DFT results

Compound, Space group, Method, Remark, Heat of formation [eV per atom]
ScTeH, P-6m2, MS2, -, -1.05
Ir3PtSi4, P4/mmm, MS1, doubtful: it includes the strain energy of another functional's geometry, -0.21